Computed values

With PBEsol, we obtain for the band of the symmetric Si-Cl stretch of Cl bonded to Si (one mode per cell) at the reacting site after the step SiH2Cl2(g) → SiHCl2* + H* (at neighbouring atoms of two dimers in one row (bare Ge and bare Ge)) on clean 2×1-reconstructed Si(001) surface (computational cell 2.4 nm² in area) (remark: the product may have lower forms) a harmonic normal-mode frequency of 505 cm-1.
With r2SCAN, we obtain for the (H_{i} + La_{Al}) complex in α-Al2O3 (space group No. 167) (charge -1, C1 symmetry, local vibrational mode: the 2nd highest of 3) a mode frequency (harmonic) of 1459 cm-1, a harmonic mode frequency ω (80-site supercell, Brillouin zone sampled at one point) of 1462 cm-1 and a harmonic wavenumber with deuterium substituted for the hydrogen atom of the defect of 1061 cm-1.